Computed values

## amorphous Al$_{27.3}$Ba$_{8.8}$Si$_{7.9}$O$_{37}$N$_{19}$
r2SCAN+rVV10 results
remark: a learned potential made the glass
isochoric specific heat capacity from harmonic phonons at 100 K: 0.197 J/g·K
isochoric specific heat capacity from harmonic phonons at 150 K: 0.308 J/g·K
isochoric specific heat capacity from harmonic phonons at 200 K: 0.404 J/g·K
isochoric specific heat capacity from harmonic phonons at 250 K: 0.483 J/g·K
isochoric specific heat capacity from harmonic phonons at 300 K: 0.546 J/g·K
isochoric specific heat capacity from harmonic phonons at 400 K: 0.634 J/g·K

## amorphous (Ti$_{0.55}$Hf$_{0.45}$)O$_{2}$
r2SCAN+rVV10 results
remark: a learned potential made the glass
isochoric specific heat capacity from harmonic phonons at 500 K: 0.476 J/g·K
isochoric specific heat capacity from harmonic phonons at 600 K: 0.493 J/g·K

## amorphous Si$_{20}$Sr$_{11.8}$Zr$_{7.4}$O$_{49.3}$N$_{11.6}$
r2SCAN+rVV10 results
remark: a learned potential made the glass
isochoric specific heat capacity from harmonic phonons at 100 K: 0.220 J/g·K
isochoric specific heat capacity from harmonic phonons at 150 K: 0.325 J/g·K
isochoric specific heat capacity from harmonic phonons at 200 K: 0.408 J/g·K
isochoric specific heat capacity from harmonic phonons at 250 K: 0.474 J/g·K
isochoric specific heat capacity from harmonic phonons at 300 K: 0.527 J/g·K
isochoric specific heat capacity from harmonic phonons at 400 K: 0.602 J/g·K

## amorphous germanium-antimony-selenium (21 at.% Ge, 39 at.% Sb and 40 at.% Se)
r2SCAN+rVV10 results
remark: a learned potential made the glass
isochoric specific heat capacity from harmonic phonons at 500 K: 0.261 J/g·K
isochoric specific heat capacity from harmonic phonons at 600 K: 0.262 J/g·K

## amorphous Si$_{17.2}$Y$_{11.3}$Al$_{8}$O$_{63.4}$
r2SCAN+rVV10 results
remark: a learned potential made the glass
isochoric specific heat capacity from harmonic phonons at 100 K: 0.227 J/g·K
isochoric specific heat capacity from harmonic phonons at 150 K: 0.353 J/g·K
isochoric specific heat capacity from harmonic phonons at 200 K: 0.455 J/g·K
isochoric specific heat capacity from harmonic phonons at 250 K: 0.538 J/g·K
isochoric specific heat capacity from harmonic phonons at 300 K: 0.604 J/g·K
isochoric specific heat capacity from harmonic phonons at 400 K: 0.698 J/g·K

## In0.66Sn0.23Al0.11O1.61 glass
r2SCAN+rVV10 results
remark: a learned potential made the glass
isochoric specific heat capacity from harmonic phonons at 100 K: 0.164 J/g·K
isochoric specific heat capacity from harmonic phonons at 150 K: 0.241 J/g·K
isochoric specific heat capacity from harmonic phonons at 200 K: 0.302 J/g·K
isochoric specific heat capacity from harmonic phonons at 250 K: 0.347 J/g·K
isochoric specific heat capacity from harmonic phonons at 300 K: 0.380 J/g·K
isochoric specific heat capacity from harmonic phonons at 400 K: 0.422 J/g·K

## amorphous molybdenum-tungsten-nitrogen (47 at.% Mo, 20 at.% W and 33 at.% N)
DFT (r2SCAN) results
remark: a learned potential made the glass
isochoric specific heat capacity from harmonic phonons at 100 K: 0.128 J/g·K
isochoric specific heat capacity from harmonic phonons at 150 K: 0.172 J/g·K
isochoric specific heat capacity from harmonic phonons at 200 K: 0.202 J/g·K
isochoric specific heat capacity from harmonic phonons at 250 K: 0.223 J/g·K
isochoric specific heat capacity from harmonic phonons at 300 K: 0.238 J/g·K
isochoric specific heat capacity from harmonic phonons at 400 K: 0.256 J/g·K

## amorphous Ge33Te67
r2SCAN+rVV10 results
remark: a learned potential made the glass
isochoric specific heat capacity from harmonic phonons at 500 K: 0.225 J/g·K
isochoric specific heat capacity from harmonic phonons at 600 K: 0.226 J/g·K

## cobalt-iron-aluminum-boron glass (45 at.% Co, 35 at.% Fe, 10 at.% Al and 10 at.% B)
DFT (r2SCAN) results
remark: a learned potential made the glass
isochoric specific heat capacity from harmonic phonons at 100 K: 0.237 J/g·K
isochoric specific heat capacity from harmonic phonons at 150 K: 0.335 J/g·K
isochoric specific heat capacity from harmonic phonons at 200 K: 0.390 J/g·K
isochoric specific heat capacity from harmonic phonons at 250 K: 0.423 J/g·K
isochoric specific heat capacity from harmonic phonons at 300 K: 0.444 J/g·K
isochoric specific heat capacity from harmonic phonons at 400 K: 0.467 J/g·K

## amorphous silver-germanium-selenium-sulfur (10 at.% Ag, 17 at.% Ge, 45 at.% Se and 28 at.% S)
r2SCAN+rVV10 results
remark: a learned potential made the glass
isochoric specific heat capacity from harmonic phonons at 500 K: 0.359 J/g·K
isochoric specific heat capacity from harmonic phonons at 600 K: 0.362 J/g·K

## amorphous Si65Na35 oxide
r2SCAN+rVV10 results
remark: a learned potential made the glass
isochoric specific heat capacity from harmonic phonons at 500 K: 1.01 J/g·K
isochoric specific heat capacity from harmonic phonons at 600 K: 1.06 J/g·K

## amorphous Al$_{23.3}$P$_{9.1}$B$_{4}$O$_{63.6}$
r2SCAN+rVV10 results
remark: a learned potential made the glass
isochoric specific heat capacity from harmonic phonons at 100 K: 0.251 J/g·K
isochoric specific heat capacity from harmonic phonons at 150 K: 0.412 J/g·K
isochoric specific heat capacity from harmonic phonons at 200 K: 0.553 J/g·K
isochoric specific heat capacity from harmonic phonons at 250 K: 0.671 J/g·K
isochoric specific heat capacity from harmonic phonons at 300 K: 0.768 J/g·K
isochoric specific heat capacity from harmonic phonons at 400 K: 0.911 J/g·K

## amorphous N55Si45 at 2.443 g/cm³
r2SCAN+rVV10 results
remark: a learned potential made the glass
isochoric specific heat capacity from harmonic phonons at 500 K: 0.969 J/g·K
isochoric specific heat capacity from harmonic phonons at 600 K: 1.03 J/g·K

## amorphous C48Si27H15N10 at 2.221 g/cm³
r2SCAN+rVV10 results
remark: a learned potential made the glass
isochoric specific heat capacity from harmonic phonons at 100 K: 0.196 J/g·K
isochoric specific heat capacity from harmonic phonons at 150 K: 0.369 J/g·K
isochoric specific heat capacity from harmonic phonons at 200 K: 0.536 J/g·K
isochoric specific heat capacity from harmonic phonons at 250 K: 0.686 J/g·K
isochoric specific heat capacity from harmonic phonons at 300 K: 0.816 J/g·K
isochoric specific heat capacity from harmonic phonons at 400 K: 1.02 J/g·K

## amorphous Al$_{16.8}$B$_{13.8}$Si$_{12.5}$O$_{29}$N$_{27.9}$
r2SCAN+rVV10 results
remark: a learned potential made the glass
isochoric specific heat capacity from harmonic phonons at 100 K: 0.211 J/g·K
isochoric specific heat capacity from harmonic phonons at 150 K: 0.377 J/g·K
isochoric specific heat capacity from harmonic phonons at 200 K: 0.529 J/g·K
isochoric specific heat capacity from harmonic phonons at 250 K: 0.662 J/g·K
isochoric specific heat capacity from harmonic phonons at 300 K: 0.773 J/g·K
isochoric specific heat capacity from harmonic phonons at 400 K: 0.942 J/g·K

## amorphous Si$_{22.9}$B$_{9.1}$Zn$_{4.4}$O$_{63.7}$
r2SCAN+rVV10 results
remark: a learned potential made the glass; the cells have voids
isochoric specific heat capacity from harmonic phonons at 500 K: 0.941 J/g·K
isochoric specific heat capacity from harmonic phonons at 600 K: 1.01 J/g·K